DFT results

formula  symmetry  theory  result
monoclinic Sr5CaSe6  No. 12  r2SCAN+rVV10  1D u_rms(Sr) at 0 K 0.043 Å; 1D u_rms(Ca) at 0 K 0.054 Å; 1D u_rms(Se) at 0 K 0.044 Å
cubic ordered Sr0.75Ca0.25O  No. 221  r²SCAN  1D u_rms(Sr) at 0 K 0.038 Å; 1D u_rms(Ca) at 0 K 0.053 Å; 1D u_rms(O) at 0 K 0.064 Å
rhombohedral Sn2TeAt2  No. 166  r2SCAN+rVV10  1D u_rms(Sn) at 0 K 0.048 Å; 1D u_rms(Te) at 0 K 0.041 Å; 1D u_rms(At) at 0 K 0.041 Å
K4Na2TeO6  P21/c  r²SCAN  1D u_rms(K) at 0 K 0.060 Å; 1D u_rms(Na) at 0 K 0.069 Å; 1D u_rms(Te) at 0 K 0.031 Å; 1D u_rms(O) at 0 K 0.060 Å
orthorhombic ordered Hg0.5Zn0.5S  No. 33  r²SCAN  1D u_rms(Hg) at 0 K 0.045 Å; 1D u_rms(Zn) at 0 K 0.049 Å; 1D u_rms(S) at 0 K 0.051 Å
rhombohedral InSbSe2  No. 166  r2SCAN+rVV10  1D u_rms(In) at 0 K 0.048 Å; 1D u_rms(Sb) at 0 K 0.047 Å; 1D u_rms(Se) at 0 K 0.048 Å
hexagonal KAgTe  No. 194  r2SCAN+rVV10  1D u_rms(K) at 0 K 0.065 Å; 1D u_rms(Ag) at 0 K 0.050 Å; 1D u_rms(Te) at 0 K 0.044 Å
CaBi2  Cmcm  r2SCAN+rVV10  1D u_rms(Ca) at 0 K 0.058 Å; 1D u_rms(Bi) at 0 K 0.038 Å
monoclinic YSbS3  No. 11  r2SCAN+rVV10  1D u_rms(Y) at 0 K 0.041 Å; 1D u_rms(Sb) at 0 K 0.040 Å; 1D u_rms(S) at 0 K 0.052 Å
cubic RhZn  No. 221  r²SCAN  1D u_rms(Rh) at 0 K 0.036 Å; 1D u_rms(Zn) at 0 K 0.040 Å
hexagonal BaGa2O4 (barium gallate)  No. 173  r²SCAN  1D u_rms(Ba) at 0 K 0.039 Å; 1D u_rms(Ga) at 0 K 0.038 Å; 1D u_rms(O) at 0 K 0.063 Å
cubic CaIn  No. 221  r²SCAN  1D u_rms(Ca) at 0 K 0.056 Å; 1D u_rms(In) at 0 K 0.049 Å
monoclinic Mg3Nb2O8  No. 12  r²SCAN  1D u_rms(Mg) at 0 K 0.050 Å; 1D u_rms(Nb) at 0 K 0.033 Å; 1D u_rms(O) at 0 K 0.056 Å
suolunite (Ca2Si2O5(OH)2·H2O)  -  r²SCAN  1D u_rms(Ca) at 0 K 0.048 Å; 1D u_rms(H) at 0 K 0.126 Å; 1D u_rms(Si) at 0 K 0.043 Å; 1D u_rms(O) at 0 K 0.062 Å
triclinic TmWO4Cl  No. 2  r²SCAN  1D u_rms(Tm) at 0 K 0.032 Å; 1D u_rms(W) at 0 K 0.030 Å; 1D u_rms(O) at 0 K 0.063 Å; 1D u_rms(Cl) at 0 K 0.059 Å
tetragonal PrRh2Ge2  No. 139  r²SCAN  1D u_rms(Pr) at 0 K 0.035 Å; 1D u_rms(Rh) at 0 K 0.034 Å; 1D u_rms(Ge) at 0 K 0.038 Å
hexagonal HfV4S8  No. 194  r²SCAN  1D u_rms(Hf) at 0 K 0.032 Å; 1D u_rms(V) at 0 K 0.039 Å; 1D u_rms(S) at 0 K 0.047 Å
rhombohedral LiCa3OsO6  No. 167  r²SCAN  1D u_rms(Li) at 0 K 0.099 Å; 1D u_rms(Ca) at 0 K 0.047 Å; 1D u_rms(Os) at 0 K 0.026 Å; 1D u_rms(O) at 0 K 0.060 Å
monoclinic Y2Mo4O15  No. 14  r²SCAN  1D u_rms(Y) at 0 K 0.037 Å; 1D u_rms(Mo) at 0 K 0.037 Å; 1D u_rms(O) at 0 K 0.067 Å
tetragonal AgInSiSe4  No. 82  r2SCAN+rVV10  1D u_rms(Ag) at 0 K 0.052 Å; 1D u_rms(In) at 0 K 0.043 Å; 1D u_rms(Si) at 0 K 0.049 Å; 1D u_rms(Se) at 0 K 0.045 Å
orthorhombic RuTa2O7F  No. 65  r²SCAN  1D u_rms(Ru) at 0 K 0.030 Å; 1D u_rms(Ta) at 0 K 0.026 Å; 1D u_rms(O) at 0 K 0.056 Å; 1D u_rms(F) at 0 K 0.059 Å
orthorhombic W2CoB2  No. 71  r²SCAN  1D u_rms(W) at 0 K 0.024 Å; 1D u_rms(Co) at 0 K 0.035 Å; 1D u_rms(B) at 0 K 0.054 Å
CaZrS3  Pnma  r²SCAN  1D u_rms(Ca) at 0 K 0.054 Å; 1D u_rms(Zr) at 0 K 0.038 Å; 1D u_rms(S) at 0 K 0.050 Å
Ba7Ir(BO3)6  R-3  r²SCAN  1D u_rms(Ba) at 0 K 0.039 Å; 1D u_rms(Ir) at 0 K 0.028 Å; 1D u_rms(B) at 0 K 0.054 Å; 1D u_rms(O) at 0 K 0.061 Å
orthorhombic Y2WO6 (yttrium oxytungstate)  No. 19  r²SCAN  1D u_rms(Y) at 0 K 0.036 Å; 1D u_rms(W) at 0 K 0.027 Å; 1D u_rms(O) at 0 K 0.056 Å
vacancy-ordered double perovskite cesium tin(IV) bromide  -  r2SCAN+rVV10  1D u_rms(Cs) at 0 K 0.052 Å; 1D u_rms(Sn) at 0 K 0.040 Å; 1D u_rms(Br) at 0 K 0.054 Å
tetragonal BeGaAlSe4  No. 82  r²SCAN  1D u_rms(Be) at 0 K 0.070 Å; 1D u_rms(Ga) at 0 K 0.043 Å; 1D u_rms(Al) at 0 K 0.051 Å; 1D u_rms(Se) at 0 K 0.042 Å
cubic ordered Cd0.25Zn0.75S  No. 215  r²SCAN  1D u_rms(Cd) at 0 K 0.044 Å; 1D u_rms(Zn) at 0 K 0.048 Å; 1D u_rms(S) at 0 K 0.050 Å
triclinic NbS2F2  No. 2  r2SCAN+rVV10  1D u_rms(Nb) at 0 K 0.034 Å; 1D u_rms(S) at 0 K 0.052 Å; 1D u_rms(F) at 0 K 0.058 Å
La3SbO7  Cmcm  r²SCAN  1D u_rms(La) at 0 K 0.034 Å; 1D u_rms(Sb) at 0 K 0.029 Å; 1D u_rms(O) at 0 K 0.060 Å
orthorhombic NiSO4 (nickel sulphate)  No. 63  r2SCAN+U  1D u_rms(Ni) at 0 K 0.040 Å; 1D u_rms(S) at 0 K 0.038 Å; 1D u_rms(O) at 0 K 0.055 Å
PtP2O7  P21/c  r²SCAN  1D u_rms(Pt) at 0 K 0.026 Å; 1D u_rms(P) at 0 K 0.038 Å; 1D u_rms(O) at 0 K 0.056 Å